Calculations on CoIr2Ni3Si6 (P4mm) with DFT (PBEsol) yield an average volume per atom of 12.1 A^3/atom. With PBEsol+DMFT, we obtain for CoIn2TiO6 (R3, rhombohedral) (+2.25% (0001) biaxial strain) a max. long-lived d moment (PM state) of 2.858 μ_B and a largest equal-time local magnetic moment of any d shell of 2.884 μ_B. With DFT (PBEsol), we obtain for AgW3 (Fm-3m, cubic) (remark: doubtful) a ⟨v_F⟩ of 2.402 10⁵ m/s. Calculations on SrNiPdSi (P-3m1) with SCAN (remark: doubtful: it includes the strain energy of another functional's geometry) yield a formation energy per atom of -0.61 eV/atom. Calculations on Sr4MgZn3 (I4/mmm, tetragonal) with PET-OMAD-S (machine-learned potential) yield an average volume per atom of 29.5 A^3/atom. Calculations on PbHg2S2Se (Cmc21, orthorhombic) with DFT (r2SCAN) yield a reciprocal of the direction-averaged inverse hole effective mass of 1.359 m_0. With SevenNet-l3i5 (machine-learned potential), we obtain for LaAuSeSO8 (P3m1, trigonal) a lowest zone-center optical phonon frequency (negative if imaginary) of -87.91 cm^-1. With Hartree-Fock+SOC, we obtain for KIrTe2 (P-3m1, trigonal) a lowest zone-center optical phonon frequency (negative if imaginary) of 83.89 cm^-1. With hybrid DFT (HSE06), we obtain for Ti2Sn (P63/mmc, hexagonal) (ε_[11-20] = +3%, uniaxial) an energy difference ΔE with respect to the unstrained lattice of 9.573 meV per atom and a uniaxial stress (tension positive) of 5.697 GPa. With rVV10, we obtain for VPt2SSe5 (P3m1, trigonal) (constrained to the TaPt2SSe5 lattice) an electronic density of states near the Fermi level (within about 0.2 eV) of 0.380 states/eV per atom, a spin polarization around the Fermi energy of 65.31 %, a G_VRH of 17.49 GPa, an E_VRH of 45.03 GPa, an elastic stiffness coefficient c11 of 113.4 GPa and an elastic stiffness coefficient c12 of 49.72 GPa. Calculations on Hf3TaAl2C2 (P3m1, trigonal) with v2-sregTM yield an electronic density of states near the Fermi level (within about 0.4 eV) of 0.308 states/eV per atom. Calculations on Ba5TaSb3O15 (P3m1, trigonal) (constrained to the Sr5TaSb3O15 lattice) with TPSSh yield a calculated lowest direct band-gap energy E_dir of 2.475 eV.